DFT results

r2SCAN run on MgAg2 in Fd-3m, #227 finished: compression modulus = 79 GPa